Computed values

LAK on r²SCAN geometries gives an O atom (bonded to 1 Ga and 3 Zn; 3.00 Å from the defect) at an O vacancy (charge +2; the missing O was bonded to 2 Ga and 1 Zn; nearest metals Ga at 1.9 Å, Ga at 2.0 Å, Zn at 2.7 Å, Zn at 2.8 Å and Zn at 3.2 Å) in amorphous InGaZnO4 generated with a cooling rate of 3 K/ps (remark: such values missed their lab check; a learned potential made the glass; the sign means little, as η is near 1) a ¹⁷O C_Q of 2.20 MHz.